Calculated properties

At the GFN1-xTB (tight binding) level, Ga2Al4P3As3 in Pm ((001) biaxial strain, ε = -1%) shows a volume per atom of 21.6 Å3/atom. According to PBEsol+D3(BJ), C22H32O4 in P-1 (remark: doubtful: it includes the strain energy of another functional's geometry) has an E_f of -0.18 eV per atom. At the r²SCAN0 level, chalcopyrite CuGaSe2 (sheared by +2.4% between the [110] and [001] axes) shows a computed electronic band gap of 2.20 eV. As measured, unstrained CuGaSe2 (chalcopyrite, I-42d) has a band gap of 1.7 eV (direct). According to DFT (r2SCAN), W2MoO6 in P-31m has an E_f of -1.96 eV per atom. According to DFT-PBEsol, LuScSi in I4/mmm has a near-Fermi-level density of states (DOS, window half-width ≈ 0.2 eV) of 1.210 states/eV per atom. According to DFT-PBEsol, Sc2Pt2Ge3 in Cmcm has an E_f of -0.83 eV per atom. According to DFT (r2SCAN), Ru2FeNiAl4 in P4mm has a magnetization M of 0.27 μ_B/atom. At the TPSS level, SrPbW2O8 in I-4 shows a conduction-band effective mass of 1.47 m₀. At the DFT (LDA) level, Ge4Si7C in P3m1 ((0001) biaxial strain, ε = +1.5%) shows a strain energy E_s of 5.345 meV atom⁻¹ and a half-trace of the in-plane stress tensor (compression negative) of 2.980 GPa. At the DFT (r2SCAN) level, PbMgSe2 in Cm shows a crystallographic density D_x of 6.471 g/cm^3, a mean NN distance of 2.828 Å, a cell length a of 14.32 Å, a b of 8.280 Å, a lattice constant c of 7.145 Å and a cell angle beta (conventional cell) of 109.3 deg. According to evGW0@r²SCAN, Si2H8N2 in P2_1/c (pressurized to 2 GPa) has a computed electronic band gap of 5.19 eV. At the HSE06+D3 level, C10H6Al2F4N4 in C2/m (lattice parameters set to C10H6Ga2F4N4 values) shows a computed electronic band gap of 5.02 eV. According to MACE-MPA-0 (machine-learned potential), Fe3Ge in Fm-3m (+2% equibiaxial strain in (110), other strain components zero) has a strain energy E_s of 12.11 meV atom⁻¹ and a half-trace of the in-plane stress tensor (compression negative) of 7.638 GPa. At the DFT-PBEsol level, Sr2Zn3Ga4Pb in P-4m2 shows a volume per atom of 21.5 Å3/atom. According to DFT-PBEsol, γ-Si3N4 in Fd-3m (+1.5% biaxial strain in the (111) plane) has a computed lowest direct band-gap energy E_dir of 2.922 eV. As measured, unstrained Si3N4 (c (cubic), Fd-3m) has a band gap of 4.8 eV. At the r²SCAN0 level, Hf2CN4 in P-3m1 ((0001) biaxial strain, ε = +2%) shows a computed electronic band gap of 4.44 eV. According to PET-MAD-S 1.6 (machine-learned potential), SrAg2GeS3Se in P2_1 has an E_f of -0.88 eV per atom. At the PET-OMat-S (machine-learned potential) level, Ga6TeSSe in Cm shows a frequency of the lowest Γ-point optical mode (negative values denote imaginary frequencies) of 27.07 cm^-1. At the PBEsol+SOC level, Co4PdCu in P-6 shows a near-Fermi-level density of states (DOS, window half-width ≈ 0.2 eV) of 0.965 states/eV per atom, a max. atomic spin moment m_s of 1.720 Bohr magnetons and a maximum absolute site-resolved orbital moment m_orb of 0.075 Bohr magnetons. At the DFT-PBEsol level, LuNi2Ge2 in I4/mmm shows an E_f of -0.69 eV per atom. According to r²SCAN+D3(BJ), NbW3S5Te3 in P3m1 ((0001) biaxial strain, ε = +3%) has a relative change in the (0001) interplanar spacing of -1.038 %. At the DD-PBE0 level, Ag2SnCl6 in R-3 ((0001) biaxial strain, ε = -1%) shows a computed electronic band gap of 3.97 eV. According to AM05, tetragonal SrSnO3 in I4/mcm has a conduction-band effective mass of 0.29 m₀. According to DFT-PBEsol, MgCdZnSe3 in P6_3mc has an elastic stiffness constant C13 of 37.17 GPa, an elastic stiffness constant C33 of 93.23 GPa, an elastic stiffness constant C44 of 14.51 GPa, a ν (Hill average) of 0.353, an aggregate compressional wave velocity V_P of 4.019 km/s and a transverse acoustic velocity v_T in polycrystalline form of 1.913 km/s.